Computed values

When Cu₂Ni₃Co in P3̄m1 is calculated with EAM (force field) (remark: without LO-TO splitting), the highest zone-center phonon is 308 cm-1.
When VNbLi₂Se₄ in P6̄m2 is calculated with SevenNet-0 (machine-learned potential) (remark: without LO-TO splitting), the highest zone-center phonon is 301 cm-1.
When Au₄Mn₃ in I4/mmm is calculated with DFT-PBEsol (remark: not the ground state; without LO-TO splitting), the highest zone-center phonon is 225 cm-1.
We ran MACE-MPA-0 (machine-learned potential) on RhCrHf₂ in P4/mmm (remark: without LO-TO splitting) and found that its highest zone-center phonon is 220 cm-1.
When Ag₃AsSe₄ in Pmn2₁ is calculated with DFT-PBEsol (remark: without LO-TO splitting), the highest zone-center phonon is 261 cm-1.
We ran Stillinger-Weber (force field) on Cd2Hg2STe3 in R3m (remark: without LO-TO splitting) and found that its highest zone-center phonon is 315 cm-1.
When SnRh₂Y₃ in P4/mmm is calculated with PET-OMAD-S (machine-learned potential) (remark: without LO-TO splitting), the highest zone-center phonon is 190 cm-1.
We ran PET-OMAD-S (machine-learned potential) on Sn₂Ca₂AsP in P4mm (remark: without LO-TO splitting) and found that its highest zone-center phonon is 335 cm-1.
We ran DFT-PBEsol on RaI₄ in P1̄ (remark: without LO-TO splitting) and found that its highest zone-center phonon is 165 cm-1.
When GaAlTe3 in Cc is calculated with DFT-PBEsol (remark: without LO-TO splitting), the highest zone-center phonon is 344 cm-1.
We ran DFT-PBEsol on Ti4Pd4Zn in I4/mmm (remark: without LO-TO splitting) and found that its highest zone-center phonon is 281 cm-1.
We ran DFT-PBEsol on RhRuSrP₂ in I4̄m2 (remark: without LO-TO splitting) and found that its highest zone-center phonon is 399 cm-1.
We ran DFT-PBEsol on Al₂Pt₅Y in I4/mmm (remark: without LO-TO splitting) and found that its highest zone-center phonon is 354 cm-1.
We ran PET-OMAD-S (machine-learned potential) on Sn₄CdTe₅ in I4/m (remark: without LO-TO splitting) and found that its highest zone-center phonon is 111 cm-1.
When SrLi₂AsH in Cmcm is calculated with DFT-PBEsol (remark: without LO-TO splitting), the highest zone-center phonon is 1053 cm-1.
When Pb2HfRuO6 in I4/m is calculated with DFT-PBEsol (remark: without LO-TO splitting), the highest zone-center phonon is 782 cm-1.
We ran MACE-MPA-0 (machine-learned potential) on GaFe₅ in Cmmm (remark: without LO-TO splitting) and found that its highest zone-center phonon is 280 cm-1.
We ran PET-OMat-S (machine-learned potential) on ZnMn₂C in R3̄m (remark: without LO-TO splitting) and found that its highest zone-center phonon is 640 cm-1.
We ran PET-OMat-S (machine-learned potential) on NiFe₂Mn in I4/mmm (remark: without LO-TO splitting) and found that its highest zone-center phonon is 265 cm-1.
We ran PET-OMat-S (machine-learned potential) on Nb4SnC2S in P-6m2 (remark: without LO-TO splitting) and found that its highest zone-center phonon is 623 cm-1.
We ran SevenNet-0 (machine-learned potential) on Ru₃Sc₃Ge₂Si in P6̄2m (remark: without LO-TO splitting) and found that its highest zone-center phonon is 369 cm-1.
We ran DFT-PBEsol on ZnBeGe₂As₄ in I4̄ (remark: without LO-TO splitting) and found that its highest zone-center phonon is 517 cm-1.
When CsNa2H2F in Immm is calculated with DFT-PBEsol (remark: without LO-TO splitting), the highest zone-center phonon is 876 cm-1.
When Ca₅SrSe₆ in C2/m is calculated with PET-OMat-S+D3(BJ) (machine-learned potential) (remark: without LO-TO splitting), the highest zone-center phonon is 246 cm-1.
We ran DFT-PBEsol on Cu₂NiRh in R3̄m (remark: without LO-TO splitting) and found that its highest zone-center phonon is 289 cm-1.
We ran PET-OMat-S (machine-learned potential) on MnNbO4 in I-4m2 (remark: doubtful: it relaxed to a cell whose proportions differ from the given one's by over 8%; without LO-TO splitting) and found that its highest zone-center phonon is 587 cm-1.
We ran DFT-PBEsol on GaNi₂P in P2₁/c (remark: without LO-TO splitting) and found that its highest zone-center phonon is 414 cm-1.
When MnSrF₆ in R3̄m is calculated with PET-OMat-S (machine-learned potential) (remark: without LO-TO splitting), the highest zone-center phonon is 578 cm-1.
We ran PET-OMAD-S (machine-learned potential) on ordered PdIn₀.₅Ga₀.₅ in P6₃/mmc (remark: without LO-TO splitting) and found that its highest zone-center phonon is 208 cm-1.
When Pt4Cu3Al3 in P3m1 is calculated with DFT-PBEsol (remark: without LO-TO splitting), the highest zone-center phonon is 360 cm-1.
When SnMgSr₂ in Fm3̄m is calculated with DFT-PBEsol (remark: without LO-TO splitting), the highest zone-center phonon is 169 cm-1.
When ordered InP₀.₅Sb₀.₅ in C2 is calculated with PET-OMat-S+D3(BJ) (machine-learned potential) (remark: without LO-TO splitting), the highest zone-center phonon is 310 cm-1.